Q: What does HSE06@PBE give for hafnia (001) (No. 61) (5.0 Å thin film)?
A: The calculated band gap is 5.0 eV.
Experiment gives bulk HfO2 (phase not stated) a band gap of 5.8 eV (approximate).

Q: What does PBE give for a neutral aluminum monovacancy (VAl) (next to 1 In and 3 Se) in a sheet of GaInAl2Se4 (32 atoms/cell)?
A: The electron affinity is 5.7 eV.

Task: estimate the HSE06@PBE result for Si3GeC2O4 (No. 5).
Answer: calculated band gap 3.7 eV

Q: What does PBE+D3(BJ) give for a 2D slab of mercuric sulfate (No. 31) (thickness of 2 layers)?
A: The mean distance to the nearest neighbour is 1.607 Å, the height between the outermost atoms is 8.393 Å and the mean spacing of the layers is 4.906 Å.

Q: What does MACE-MPA-0 (machine-learned potential) give for Al3As2Sb (No. 44)?
A: The volume is 25 Å³/atom.

Task: estimate the PBE result for a neutral B vacancy in Al2BP3 (I-4m2) (30-atom cell, from the pure elements) (remark: doubtful: it includes the strain energy of another functional's geometry).
Answer: defect formation energy 2.4 eV

Q: What does HSE06@PBE give for a 2D slab of BiSbGa2Te6 (No. 6) (1L)?
A: The calculated band gap is 0.6 eV.

Q: What does PBEsol give for HfMn5As4 (Cm)?
A: The net moment is 1.1 μB/atom.

Q: What does LDA give for Cd substituting for Ag (site 2 of 2) in 4H-Ag (P63/mmc) (1 in 36) (remark: doubtful: it includes the strain energy of another functional's geometry)?
A: The substitution energy is -0.3 eV.

Q: What does r2SCAN+rVV10 give for a 2D slab of Ga2SeS (No. 186) (1L) (remark: doubtful)?
A: The ionization energy is 6.2 eV.

Q: What does PBEsol give for silver substituting for gold (AgAu) in InAuTe2 (No. 160) (1/7 substitution)?
A: The substitution energy is -0.1 eV.

Task: estimate the LDA result for yttrium scandate (11-20) (No. 161) (5.5 Å thin film).
Answer: calculated smallest direct gap 3.337 eV

Task: estimate the PBEsol result for α-potassium hydrogen difluoride (100) (No. 140) (5.6 Å thin film).
Answer: calculated band gap 7.0 eV

Q: What does PBEsol give for a neutral germanium monovacancy (VGe) in B20-type rhodium germanide (32 atoms/cell)?
A: The density of states within about 0.4 eV of the Fermi level is 0.506 states/eV per atom.

Q: What does PBEsol give for Bi2ZnCdK2 (11-20) (No. 187) (7.2 Å thin film)?
A: The mean distance to the nearest neighbour is 2.952 Å, the distance between the film's outermost nuclei is 5.527 Å and the shortest distance between two atoms is 2.586 Å.

Q: What does PBE give for WVC (No. 31)?
A: The lattice constant a is 2.959 Å, the lattice constant b is 5.166 Å, the lattice constant c is 4.619 Å, the density is 11.61 g/cm³, the mean distance to the nearest neighbour is 2.047 Å and the shortest distance between two atoms is 2.015 Å.

Task: estimate the r2SCAN+D4 result for alpha-lithium aluminum oxide.
Answer: calculated band gap 7.4 eV

Q: What does PET-MAD-S 1.6 (machine-learned potential) give for the (100) surface of Ag4TiS4 (I-42m) (8.8 Å film)?
A: The surface energy is 0.6 J/m2.

Q: What does PET-MAD-S 1.6 (machine-learned potential) give for Al2Ga2NAsP2 (No. 6)?
A: The energy of formation is -0.5 eV/atom.

Q: What does MACE-MPA-0 (machine-learned potential) give for InYN2 (No. 123)?
A: The volume is 14 Å³/atom.

Task: estimate the LDA result for cadmium substituting for sodium (CdNa) in sodium yttrium sulfide (No. 166) (doped with 25% cadmium) (remark: doubtful).
Answer: net spin moment of the cell 0.121 μB and largest spin moment on one atom 0.031 μB

Q: What does PBEsol give for HfSnCa2O6 (No. 99)?
A: The mean electron mass is 0.42 m_e.

Q: What does HSE06 give for the (010) surface of TiSnO4 (Cmmm) (10.1 Å film)?
A: The calculated band gap is 3.0 eV.

Q: What does PBEsol give for P substituting for As in chalcopyrite MgSiAs2 (I-42d) (1 in 16)?
A: The substitution energy is -0.2 eV.

Q: What does LDA (VWN) give for osbornite (titanium mononitride)?
A: The density of states within about 0.2 eV of the Fermi level is 0.425 states/eV per atom and the mean Fermi velocity is 6.998 10⁵ m/s.

Task: estimate the PBEsol result for Li2H2SeO5 (P21).
Answer: calculated band gap 4.1 eV

Task: estimate the r2SCAN result for BiCuOTe (100) (No. 129) (8.0 Å thin film).
Answer: ionization energy 3.9 eV

Q: What does rev-vdW-DF2 give for InGaSSe (R3m)?
A: The volume is 26 Å³/atom.

Q: What does LDA give for the (10-10) surface of TiNbC2 (R-3m) (5.4 Å film)?
A: The work function is 4.0 eV.

Task: estimate the r2SCAN result for Au substituting for Zn in SrZn2P2 (P-3m1) (1 in 12).
Answer: substitution energy 1.1 eV

Task: estimate the WC result for SnGeO4 (010) (No. 65) (13.1 Å thin film).
Answer: ionization energy 7.4 eV

Task: estimate the PBEsol result for a neutral Mo vacancy (site 1 of 2) in TaMo3N4 (P-6m2) (32-atom cell, from the pure elements).
Answer: defect formation energy 1.8 eV